DFT results

| formula | space group | method | density of electronic states g(E) within roughly 0.4 eV on either side of the Fermi level [states/eV per atom] | formation energy referenced to the P-6m2 phases of ZrTi2 and ZrNb2 [meV atom⁻¹] |
|---|---|---|---|---|
| ZrTiNb | #187 | r²SCAN | 1.286 | 32.66 |